{"compound": "TiAl", "space_group": "P4/mmm", "system": "chlorine trapped by the titanium vacancy", "method": "RPBE on rescaled r²SCAN geometries", "remark": "not checked against measurements; run without spin, though r2SCAN would give the crystal moments", "log10 of the vacancy-to-host-atom ratio at which half of the chlorine is trapped at 100 °C": -34.4, "log10 of the vacancy-to-host-atom ratio at which half of the chlorine is trapped at 400 °C": -19.7, "log10 of the vacancy-to-host-atom ratio at which half of the chlorine is trapped at 800 °C": -12.9}
{"compound": "Ta2C", "space_group": "P-3m1", "system": "Cl trapped at a vacancy of C", "method": "RPBE on rescaled r²SCAN geometries", "remark": "not checked against measurements; the lowest interstitial has a host atom off its site, which may take a high barrier to reach; in the undisturbed crystal it would dissolve less, bind to vacancies more strongly and perhaps move faster", "log10 of the vacancy-to-host-atom ratio at which half of the chlorine is trapped at 100 °C": -43.8, "log10 of the vacancy-to-host-atom ratio at which half of the chlorine is trapped at 400 °C": -24.0, "log10 of the vacancy-to-host-atom ratio at which half of the chlorine is trapped at 800 °C": -14.7}